hydrogenated amorphous carbon (a-C:H) with 36% H (modelled as C96H54), one triplet O2 molecule, at one cell's lowest site, centred 2.88 Å from the nearest atom of the undisturbed glass, closest contact O to H 2.67 Å; PBE0-D3(BJ) on r²SCAN+rVV10 geometries (remark: not checked against measurements; the glass is a bond-switching model; the search can miss sites where the gas takes an electron or reacts; another electronic state may be lower); solution energy (relative to the free gas, negative if bound) -0.24 eV
uncovered (111) face of iridium, surface Ir atom (bonded to H and 9 Ir; level with the adsorbate-free surface's top heavy atom; one of 2 alike) beside reacted SiH3(NMe2) (split into C2H6NSi (on Ir) and 3 × H (on Ir)), θ = 0.98 nm⁻²; r²SCAN ΔSCF on r²SCAN+rVV10 geometries (remark: its lab check passed, but had no case like this; other products may be lower); Ir 4f7/2 XPS peak position on a Fermi-referenced binding-energy scale calibrated with one measured line 60.35 eV; ΔBE(Ir 4f7/2) vs. the substrate peak -0.46 eV; initial-state contribution to the Ir 4f7/2 core-level shift relative to the substrate peak -0.47 eV; relaxation contribution to the Ir 4f7/2 chemical shift with respect to the substrate peak 0.01 eV
vapor-phase ligand metathesis of BCl3 with SiH2I2 giving BCl2I and SiH2ClI; ωB97X-D3(BJ); entropy change from separated reactants to the transition state on the singlet potential energy surface at 298 K and 1 bar -171.1 J/(mol K); zero-point energy of the singlet transition state relative to the separated reactants 1.8 kJ/mol
4H-SiC (P6_3mc, #186), Zr at the Si position, 4H polytype, charge 0, on the Si site with 4 C at 1.88 to 1.89 Å, atom: C with 4 Si at 1.91 to 1.93 Å and 1 Zr at 3.01 Å, 3.0 Å from the defect; PBEsol ΔSCF on r²SCAN geometries (remark: such values missed their lab check); C 1s core-level shift relative to the same site in the perfect crystal 0.21 eV; C 1s core-level shift with respect to the site-averaged pristine bulk value 0.23 eV
short-circuited TiN(111)/Ga0.67Sc0.33N(0001)/TiN(111) capacitor with a wurtzite film and Ti-terminated electrodes, 8 cation planes thick, ordered alloy with zigzag chains of the rarer cation, rock-salt TiN strained to fit the film, single domain, planes counted from the interface that the polarization points away from; r²SCAN+rVV10 (remark: not checked against measurements; an interface reacted); DOS at the Fermi level in cation layer 7 0.073 per eV per cation; DOS at the Fermi level in cation layer 8 0.21 per eV per cation
gas-phase dissociation ZnMe(CH2tBu) → Zn(CH2tBu) + CH3; r²SCAN-D4//ωB97X-D3(BJ) (remark: not checked against measurements); bond dissociation energy D_0 2.88 eV
alpha-quartz SiO2, Ag in an interstitial position, charge +2, spin 1/2, about C2 symmetry, nucleus: Si with 4 O at 1.58 to 1.69 Å, 2.89 Å from the atom with the most spin, mean of 2 alike; DFT-HSE06 (remark: the isotropic part lacks core polarization); ²⁹Si principal hyperfine coupling constant (smallest in magnitude) 5.21 MHz; ²⁹Si principal hyperfine coupling constant (intermediate in magnitude) 5.63 MHz; ²⁹Si principal hyperfine coupling constant of largest magnitude 6.63 MHz
gas-phase reaction Al(C2H5)2(EtCp) → Al(cyclo[C(CH2)CHCHCHCH])(C2H5)2 + CH3; RPBE//PBE0-D3(BJ) (remark: not checked against measurements); heat of reaction, ΔH, at 298 K 254.5 kJ/mol